Computed values

Calculations on Ta5GeB2 [No. 140] with r²SCAN yield a width of the photon-energy range with indefinite permittivity of 0.00 eV, a chroma √(a*² + b*²) of 3, a lightness L* of 76, an a* (CIE 1976 L*a*b*) of 1, a b* of 3 and a smallest principal value of ħω_p of 3.50 eV.

Calculations on intermetallic Sc5Pd2 [No. 15] with r²SCAN yield a compression modulus of 66 GPa.

With Meep, on r2SCAN, we obtain for Hf3AlC2 MAX phase an extinction ratio of the wire grid at 365 nm of 28.6 dB and a transmittance of the wire-grid polariser at a wavelength of 365 nm of 65 %.

Calculations on the (001) surface of Ti4WN4 [I4/m] with r²SCAN yield an electron work function of 3.03 eV.

With r²SCAN, we obtain for Ti5O2 [C2/c] a volume of 12.9 Å3/atom.

Calculations on Mg2ZnS3 (magnesium zinc sulfide) [No. 36] with r2SCAN with the gap of HSE06, with independent particles yield a film extinction coefficient at 365 nm of 0.00 and a film n at 365 nm of 2.27.

Calculations on Ca3AsP2 [P-62m] with BSE on r2SCAN yield a phosphorus K-edge XANES linear dichroic signal of 0.61 Mb and a redshift of the first phosphorus K-edge peak from the conduction band onset by the Bethe-Salpeter equation of 0.6 eV.

With r²SCAN, we obtain for the (111) surface of CaSc2Te4 [P2/m] an ionization potential of 5.13 eV.

Calculations on BaZnAsF [No. 129] (temperature: 300, carriers: electrons, doping: 19) with r²SCAN yield an electron drift mobility along the second-best axis at T = 300 K from AMSET of 121 cm²/Vs, a relative contribution of polar optical phonons to electron scattering in the pure crystal at 300 K of 97 %, an inverse electron lifetime due to polar phonons in the impurity-free crystal at 300 K of 87.1 per ps, an electron drift mobility μ computed using AMSET at a carrier density of 10¹⁹ cm⁻³ and 300 K of 124 cm²/Vs, an electrical conductivity at an electron concentration of 10¹⁹ cm⁻³ and 300 K (AMSET) of 198 S/cm and an n-type PF_max at 300 K (AMSET, best axis) of 12.0 μW/(cm K²).

Calculations on Ti3GeO8 [No. 21] with r2SCAN+rVV10 yield a volume of 11.1 Å3/atom.

Calculations on the (100) facet of InBi2Te (indium bismuth telluride) [No. 123] with r2SCAN+rVV10 yield a surface energy σ of 0.37 J/m².

With HSE06, we obtain for Rb2NaBiF6 [Fm-3m] a computed band gap of 6.41 eV.

Calculations on TlIBr2 [R-3m] with G0W0 from r2SCAN (with r2SCAN's spin-orbit coupling added) yield a computed G0W0+SOC direct band gap of 3.64 eV and a computed G0W0+SOC direct–fundamental gap difference of 0.58 eV.

Calculations on Ti2InN MAX phase with phonons alone in r2SCAN, at 300 K yield an electron MFP at 300 K (r²SCAN, incl. SOC correction if any) of 6.7 nm and a phonon-limited electrical resistivity at 300 K (r2SCAN, including any spin-orbit correction) of 33.65 μΩ cm.

Calculations on Ni2Mn3O8 [C2/m] with r2SCAN+U yield a phonon mean free path at 50% cumulative lattice thermal conductivity at 300 K (BTE, r2SCAN+U) of 115.2 nm and a four-phonon scattering fraction for heat-carrying modes at 300 K from the Boltzmann transport equation with r2SCAN+U of 3.0 %.

With r²SCAN, we obtain for Zr4RhSi (zirconium rhodium silicide) [No. 124] a volume of 19.6 Å3/atom.